Simulation summary

TiNbAs2 (P21/m), (001) surface by r2SCAN meta-GGA → surface energy γ 1.32 J m⁻²
Al3B2 (C2/m) by r2SCAN meta-GGA → theoretical E_gap 0.00 eV
RuB3 (P3m1) by r2SCAN meta-GGA → net magnetic moment μ 0.00 μ_B/atom
ZrOs8B (P-31m) by r2SCAN meta-GGA → theoretical E_gap 0.00 eV
CmPS3 (P-1) by r²SCAN+rVV10 → largest atomic magnetic moment 6.68 μ_B, net magnetization 0.00 T, E(lowest non-FM order) − E(FM) -10 meV per magnetic atom
ordered Ba1.5Sr0.5ZnIrO6 (Pn-3m) by HSE06 hybrid DFT → theoretical E_gap 1.74 eV
Pd6BiSe2 (I4mm) by PBEsol+DMFT at 600 K with a fixed double counting, paramagnetic → band gap of the paramagnetic state from DMFT 0.0 eV, m*/m_DFT from DMFT 1.06, DMFT Sommerfeld coefficient per mole of formula units 12.6 mJ/(mol K²), largest equal-time local moment along one axis in DMFT 0.76 μ_B, maximum persistent local magnetic moment along one axis in the paramagnetic state (DMFT) 0.05 μ_B
Mn4W2TaB4 (I4/mmm) by r2SCAN meta-GGA → bulk elastic modulus 282 GPa
MgSiO5C (P1) by r²SCAN+rVV10 → cell volume per atom 10.9 A^3/atom
ZrRhTe4 (P-3m1) by r²SCAN+rVV10 → cell volume per atom 27.4 A^3/atom
Cu2RuTi2 (I4/mmm) by the RPA on formation and cohesion (on r²SCAN's orbitals) → RPA atomization energy per atom 4.78 eV/atom
Ge2MoO6 (C2/c) by r²SCAN+U → mass density 4.70 g/cm3, decomposition energy (negative if stable) 109 meV per atom
CoCuB2O5 (P21/c) by r²SCAN+U → mass density 4.14 g/cm3, decomposition energy (negative if stable) 71 meV per atom
SrAu5Al2As (R3m) by r2SCAN meta-GGA → formation energy from the elements -0.53 eV/atom
Al2FeTa (Cmcm) by r2SCAN meta-GGA → formation energy from the elements -0.14 eV/atom
Ru2CaO6 (Pnma) by r2SCAN meta-GGA → net magnetic moment μ 0.00 μ_B/atom
SnAlPtIrHf2Li2 (R3m), temperature: 300, doping: 20 by a constant relaxation time in r²SCAN with spin-orbit coupling → constant-relaxation-time thermoelectric power for 10²⁰ electrons/cm³ at 300 K -356 μV K⁻¹, p-type Seebeck coefficient S (CRTA, p = 10²⁰ cm⁻³, T = 300 K) 308 μV K⁻¹
Y4SbO4I (C2/m) by r2SCAN meta-GGA → bulk elastic modulus 80 GPa
barium carbide (R-3m) by DD-r²SCANH with spin-orbit coupling → smallest vertical gap relative to the band gap Eg, both from DD-r2SCANH 0.51 eV
BiY3O6 (P-1) by r²SCAN+rVV10 → cell volume per atom 15.2 A^3/atom
SbAs (P2/m) by r2SCAN meta-GGA → shear modulus of elasticity 17 GPa, Young's modulus 44 GPa
Cr3Ge (P4/mmm), (101) face by r2SCAN meta-GGA → workfunction 3.94 eV
alpha-Al2O3 (R-3c) by r2SCAN meta-GGA → mass density 3.99 g/cm3, decomposition energy (negative if stable) -313 meV per atom, crystal binding energy relative to isolated atoms 6.45 eV/atom; vs experiment: density 3.98 g/cm³ (corundum), cohesive energy 3052 kJ/mol (α, 0 K, from formation enthalpies)
palladium tetrafluoride (Fdd2), (010) face by r2SCAN meta-GGA → surface energy γ 0.38 J m⁻²
Mo10Ba10O29 (P4/m) by r2SCAN meta-GGA → cell volume per atom 13.6 A^3/atom
CrTa17C9 (P3m1) by r2SCAN meta-GGA → mass density 14.57 g/cm3, decomposition energy (negative if stable) 36 meV per atom, crystal binding energy relative to isolated atoms 8.32 eV/atom, DOS at EF 0.22 per eV per atom
Fe2Bi2O5 (Cmce) by r²SCAN+U+rVV10 → mass density 7.88 g/cm3, decomposition energy (negative if stable) 76 meV per atom
NbVS4 (Pmma) by r²SCAN+rVV10 → bulk elastic modulus 50 GPa
MgTi2CN2 (P-3m1) by DFT (PBEsol) → net magnetic moment μ 0.00 μ_B/atom
Ti5Li4Sb2Te5 (R-3m) by r2SCAN meta-GGA → formation energy from the elements -0.80 eV/atom
SnInMnCu3O6 (C2), start: HSE06 by spin-polarised G0W0 from HSE06 (with r²SCAN+U's spin-orbit coupling added) → SOC-corrected G₀W₀ bandgap (HSE06 starting point) 2.43 eV, conduction-band-edge exchange splitting ΔEex (G₀W₀/HSE06 + SOC) 0.00 eV, separation between the CBM and the lowest empty d state in spin-orbit-corrected one-shot GW starting from HSE06 3.39 eV
Mn3Ti5N5 (P4/mmm) by r2SCAN meta-GGA → shear modulus of elasticity 141 GPa, Young's modulus 339 GPa